DFT results

FeSbO4 (space group I41md), temperature: 300 | Boltzmann equation in r²SCAN+U | mean phonon Γ/ω at room temperature (r2SCAN+U BTE): 1.11 % | coherence fraction κ<sub>C</sub>/κ<sub>L</sub> at room temperature (r2SCAN+U, BTE): 2.30 %
MgMn(BO3)2 (space group R-3), temperature: 300 | Boltzmann equation in r²SCAN+U | mean phonon Γ/ω at room temperature (r2SCAN+U BTE): 0.66 % | coherence fraction κ<sub>C</sub>/κ<sub>L</sub> at room temperature (r2SCAN+U, BTE): 1.27 %
monoclinic Cu<sub>2</sub>NiGeO<sub>4</sub> (space group P2/m), temperature: 300 | Boltzmann equation in r²SCAN+U | mean phonon Γ/ω at room temperature (r2SCAN+U BTE): 1.87 % | coherence fraction κ<sub>C</sub>/κ<sub>L</sub> at room temperature (r2SCAN+U, BTE): 0.78 %
delafossite CuAlO2 (space group R-3m), temperature: 300 | Boltzmann equation in r²SCAN+U | mean phonon Γ/ω at room temperature (r2SCAN+U BTE): 1.69 % | coherence fraction κ<sub>C</sub>/κ<sub>L</sub> at room temperature (r2SCAN+U, BTE): 0.28 %
infinite-layer SrFeO<sub>2</sub>, temperature: 300, grain: 50 | Boltzmann equation in r²SCAN+U | mean phonon Γ/ω at room temperature (r2SCAN+U BTE): 2.98 % | coherence fraction κ<sub>C</sub>/κ<sub>L</sub> at room temperature (r2SCAN+U, BTE): 3.65 %
monoclinic KNaTiCl<sub>6</sub> (space group P2<sub>1</sub>), temperature: 300 | Boltzmann equation in r²SCAN+U+rVV10 | mean phonon Γ/ω at room temperature (r2SCAN+U BTE): 14.97 %
rhombohedral Mg<sub>3</sub>CoO<sub>4</sub> (space group R-3m), temperature: 300 | Boltzmann equation in r²SCAN+U | mean phonon Γ/ω at room temperature (r2SCAN+U BTE): 1.10 % | coherence fraction κ<sub>C</sub>/κ<sub>L</sub> at room temperature (r2SCAN+U, BTE): 3.00 %
rhombohedral Mg<sub>4</sub>VO<sub>5</sub> (space group R-3m), temperature: 300 | Boltzmann equation in r²SCAN+U | mean phonon Γ/ω at room temperature (r2SCAN+U BTE): 0.66 % | coherence fraction κ<sub>C</sub>/κ<sub>L</sub> at room temperature (r2SCAN+U, BTE): 1.81 %
rhombohedral Mo<sub>2</sub>O<sub>3</sub> (space group R-3c), temperature: 300 | Boltzmann equation in r²SCAN+U | mean phonon Γ/ω at room temperature (r2SCAN+U BTE): 0.80 % | coherence fraction κ<sub>C</sub>/κ<sub>L</sub> at room temperature (r2SCAN+U, BTE): 0.76 %
rhombohedral NiSnO<sub>3</sub> (space group R3c), temperature: 300 | Boltzmann equation in r²SCAN+U | mean phonon Γ/ω at room temperature (r2SCAN+U BTE): 1.19 % | coherence fraction κ<sub>C</sub>/κ<sub>L</sub> at room temperature (r2SCAN+U, BTE): 1.28 %
orthorhombic Cu<sub>3</sub>O<sub>2</sub> (space group Cmmm), temperature: 300 | Boltzmann equation in r²SCAN+U | mean phonon Γ/ω at room temperature (r2SCAN+U BTE): 2.49 % | coherence fraction κ<sub>C</sub>/κ<sub>L</sub> at room temperature (r2SCAN+U, BTE): 1.26 %
K3NaNi2O4 (space group C2/m), temperature: 300 | Boltzmann equation in r²SCAN+U | mean phonon Γ/ω at room temperature (r2SCAN+U BTE): 14.19 %
tetragonal CuZn<sub>4</sub>O<sub>5</sub> (space group I-4), temperature: 300 | Boltzmann equation in r²SCAN+U | mean phonon Γ/ω at room temperature (r2SCAN+U BTE): 4.10 % | coherence fraction κ<sub>C</sub>/κ<sub>L</sub> at room temperature (r2SCAN+U, BTE): 9.00 %
trigonal Mg<sub>4</sub>NiO<sub>5</sub> (space group P-3m1), temperature: 300 | Boltzmann equation in r²SCAN+U | mean phonon Γ/ω at room temperature (r2SCAN+U BTE): 0.87 %
NiB4O7 (space group Cmcm), temperature: 300 | Boltzmann equation in r²SCAN+U | mean phonon Γ/ω at room temperature (r2SCAN+U BTE): 0.58 % | coherence fraction κ<sub>C</sub>/κ<sub>L</sub> at room temperature (r2SCAN+U, BTE): 1.51 %
rhombohedral AlMo(BO<sub>3</sub>)<sub>2</sub> (space group R-3), temperature: 300 | Boltzmann equation in r²SCAN+U | mean phonon Γ/ω at room temperature (r2SCAN+U BTE): 0.59 % | coherence fraction κ<sub>C</sub>/κ<sub>L</sub> at room temperature (r2SCAN+U, BTE): 0.85 %